Zr<sub>3</sub>SnC<sub>2</sub> in P6<sub>3</sub>/mmc | r2SCAN | electrons per atom (filled shells, Zr 4d): 2.9 | electrons per atom (filled shells, Sn 5s): 1.5 | band centre from the Fermi level (filled shells, Sn 5s): -7.67 eV | electrons per atom (filled shells, Sn 5p): 2.8 | band centre from the Fermi level (filled shells, Sn 5p): -3.01 eV | electrons per atom (filled shells, C 2p): 3.3
C<sub>8</sub>H<sub>8</sub>N<sub>2</sub>O<sub>2</sub> in P-1 | r2SCAN+rVV10 | electrons per atom (filled shells, N 2p): 2.3 | band centre from the valence band top (filled shells, N 2p): -6.51 eV
Sr<sub>3</sub>In<sub>4</sub>Al<sub>2</sub> in Cm | r2SCAN | electrons per atom (filled shells, In 5s): 1.2 | band centre from the Fermi level (filled shells, In 5s): -6.05 eV | electrons per atom (filled shells, In 5p): 2.5 | band centre from the Fermi level (filled shells, In 5p): -2.56 eV | electrons per atom (filled shells, Al 3p): 2.5 | band centre from the Fermi level (filled shells, Al 3p): -2.61 eV
Ca<sub>3</sub>UO<sub>6</sub> (tricalcium uranate) in R-3 | r2SCAN | electrons per atom (filled shells, U 6d): 1.8 | band centre from the valence band top (filled shells, U 6d): -2.83 eV | electrons per atom (filled shells, U 5f): 2.5 | band centre from the valence band top (filled shells, U 5f): -1.55 eV | electrons per atom (filled shells, O 2p): 4.9 | band centre from the valence band top (filled shells, O 2p): -1.62 eV
Y<sub>2</sub>RuAg in Fm-3m | r2SCAN | electrons per atom (filled shells, Y 4d): 2.1 | band centre from the Fermi level (filled shells, Y 4d): -1.99 eV | electrons per atom (filled shells, Ru 4d): 7.6 | band centre from the Fermi level (filled shells, Ru 4d): -1.65 eV | electrons per atom (filled shells, Ag 4d): 9.7 | band centre from the Fermi level (filled shells, Ag 4d): -5.51 eV
ScGe (scandium monogermanide) in Immm | r2SCAN | electrons per atom (filled shells, Sc 3d): 1.9 | band centre from the Fermi level (filled shells, Sc 3d): -1.98 eV | electrons per atom (filled shells, Ge 4s): 1.4 | band centre from the Fermi level (filled shells, Ge 4s): -8.72 eV | electrons per atom (filled shells, Ge 4p): 3.1 | band centre from the Fermi level (filled shells, Ge 4p): -2.81 eV
Ba<sub>3</sub>In<sub>2</sub>MoO<sub>9</sub> in Immm | r2SCAN | electrons per atom (filled shells, Ba 5p): 5.9 | band centre from the valence band top (filled shells, Ba 5p): -10.98 eV | electrons per atom (filled shells, In 5s): 0.5 | band centre from the valence band top (filled shells, In 5s): -5.51 eV | electrons per atom (filled shells, In 5p): 0.8 | band centre from the valence band top (filled shells, In 5p): -3.64 eV
RbNa6Hg4 in P-6m2 | r2SCAN | electrons per atom (filled shells, Rb 4p): 6.0 | band centre from the Fermi level (filled shells, Rb 4p): -13.00 eV | electrons per atom (filled shells, Hg 5d): 10 | band centre from the Fermi level (filled shells, Hg 5d): -7.54 eV
BaMnNpO<sub>5</sub> in C2/c | r2SCAN+U | electrons per atom (filled shells, Ba 5p): 5.9 | band centre from the valence band top (filled shells, Ba 5p): -11.30 eV | electrons per atom (filled shells, Mn 3d): 5.1 | band centre from the valence band top (filled shells, Mn 3d): -2.41 eV | electrons per atom (filled shells, Np 6d): 1.7 | band centre from the valence band top (filled shells, Np 6d): -4.00 eV
RbTlGeI<sub>4</sub> in I4mm | r2SCAN+rVV10 | electrons per atom (filled shells, Rb 4p): 6.0 | band centre from the valence band top (filled shells, Rb 4p): -11.21 eV | electrons per atom (filled shells, Tl 6s): 2.0 | band centre from the valence band top (filled shells, Tl 6s): -5.30 eV | electrons per atom (filled shells, Tl 6p): 0.8 | electrons per atom (filled shells, Ge 4s): 1.9
Y<sub>5</sub>Al<sub>2</sub>Sb<sub>2</sub> in Cmce | r2SCAN+rVV10 | electrons per atom (filled shells, Y 4d): 2.0 | band centre from the Fermi level (filled shells, Y 4d): -2.02 eV | electrons per atom (filled shells, Al 3p): 2.6 | band centre from the Fermi level (filled shells, Al 3p): -1.64 eV | electrons per atom (filled shells, Sb 5s): 1.5 | band centre from the Fermi level (filled shells, Sb 5s): -9.68 eV
YRuO<sub>4</sub> in P2<sub>1</sub>/c | r2SCAN | electrons per atom (filled shells, Y 4d): 1.1 | band centre from the valence band top (filled shells, Y 4d): -3.37 eV | electrons per atom (filled shells, Ru 4d): 5.5 | band centre from the valence band top (filled shells, Ru 4d): -4.18 eV | electrons per atom (filled shells, O 2p): 4.8 | band centre from the valence band top (filled shells, O 2p): -3.04 eV
Na<sub>7</sub>Y<sub>2</sub>(P<sub>3</sub>O<sub>10</sub>)(P<sub>2</sub>O<sub>7</sub>)<sub>2</sub> in P2/c | r2SCAN | electrons per atom (filled shells, Y 4d): 1.1 | band centre from the valence band top (filled shells, Y 4d): -3.31 eV | electrons per atom (filled shells, P 3p): 1.1 | band centre from the valence band top (filled shells, P 3p): -5.00 eV | electrons per atom (filled shells, O 2p): 5.0 | band centre from the valence band top (filled shells, O 2p): -2.58 eV
Sc<sub>6</sub>GaSe<sub>3</sub>S<sub>2</sub> in C2/m | r2SCAN | electrons per atom (filled shells, Se 4p): 4.8 | band centre from the Fermi level (filled shells, Se 4p): -4.80 eV | electrons per atom (filled shells, S 3p): 4.8 | band centre from the Fermi level (filled shells, S 3p): -5.58 eV
Hf4Zn3In in Pmmm | r2SCAN | electrons per atom (filled shells, In 5p): 2.7 | band centre from the Fermi level (filled shells, In 5p): -2.93 eV
pyroxmangite (manganese metasilicate) in P-1 | r2SCAN+U | electrons per atom (filled shells, Mn 3d): 5.2 | band centre from the valence band top (filled shells, Mn 3d): -2.39 eV | electrons per atom (filled shells, Si 3p): 0.9 | band centre from the valence band top (filled shells, Si 3p): -5.97 eV | electrons per atom (filled shells, O 2p): 5.2 | band centre from the valence band top (filled shells, O 2p): -4.30 eV
MgPd2P in Pnma | r2SCAN | electrons per atom (filled shells, Pd 4d): 9.3 | band centre from the Fermi level (filled shells, Pd 4d): -3.62 eV | electrons per atom (filled shells, P 3p): 3.9 | band centre from the Fermi level (filled shells, P 3p): -4.82 eV
CdGeBi<sub>2</sub> in I-42d | r2SCAN+rVV10 | electrons per atom (filled shells, Cd 4d): 10 | band centre from the Fermi level (filled shells, Cd 4d): -9.10 eV | electrons per atom (filled shells, Ge 4s): 1.5 | band centre from the Fermi level (filled shells, Ge 4s): -8.84 eV | electrons per atom (filled shells, Ge 4p): 2.6 | electrons per atom (filled shells, Bi 6s): 1.8
C<sub>9</sub>H<sub>6</sub>F<sub>3</sub>NOS in P2<sub>1</sub> | r2SCAN+rVV10 | electrons per atom (filled shells, C 2p): 2.6 | band centre from the valence band top (filled shells, C 2p): -5.02 eV | electrons per atom (filled shells, H 1s): 0.6 | band centre from the valence band top (filled shells, H 1s): -5.65 eV | electrons per atom (filled shells, O 2p): 4.7 | band centre from the valence band top (filled shells, O 2p): -3.55 eV
BaPb<sub>2</sub>HgF<sub>8</sub> in Pmmm | r2SCAN | electrons per atom (filled shells, Hg 5d): 9.9 | band centre from the valence band top (filled shells, Hg 5d): -4.17 eV | electrons per atom (filled shells, F 2p): 5.7 | band centre from the valence band top (filled shells, F 2p): -2.51 eV
C14H15NO2S2 in P21 | r2SCAN+rVV10 | electrons per atom (filled shells, C 2p): 3.0 | band centre from the valence band top (filled shells, C 2p): -4.62 eV | electrons per atom (filled shells, H 1s): 0.7 | band centre from the valence band top (filled shells, H 1s): -5.57 eV | electrons per atom (filled shells, O 2p): 4.8 | band centre from the valence band top (filled shells, O 2p): -3.26 eV
CeFeI<sub>6</sub> in P-31m | r2SCAN+U+rVV10 | electrons per atom (filled shells, Ce 5d): 2.2 | electrons per atom (filled shells, Ce 4f): 1.1 | band centre from the valence band top (filled shells, Ce 4f): -0.79 eV | electrons per atom (filled shells, Fe 3d): 6.3 | band centre from the valence band top (filled shells, Fe 3d): -4.28 eV | electrons per atom (filled shells, I 5p): 5.2
Ti<sub>3</sub>N<sub>2</sub> in P-3m1 | r2SCAN | electrons per atom (filled shells, Ti 3d): 2.6 | band centre from the Fermi level (filled shells, Ti 3d): -2.74 eV | electrons per atom (filled shells, N 2p): 4.2 | band centre from the Fermi level (filled shells, N 2p): -5.61 eV
Li<sub>2</sub>Ba<sub>4</sub>Cd<sub>3</sub>P<sub>6</sub> in Cmcm | r2SCAN+rVV10 | electrons per atom (filled shells, Ba 5p): 6.0 | band centre from the valence band top (filled shells, Ba 5p): -13.23 eV | electrons per atom (filled shells, Cd 4d): 10 | band centre from the valence band top (filled shells, Cd 4d): -8.84 eV | electrons per atom (filled shells, P 3p): 4.7 | band centre from the valence band top (filled shells, P 3p): -2.11 eV